Computed values

We ran r2SCAN on In1 O7 Sb1 Y2 (Imma) and found that its bulk modulus is 178 GPa.
We ran r2SCAN on H3 Li2 Rh1 (Cmmm) and found that its bulk modulus is 90 GPa.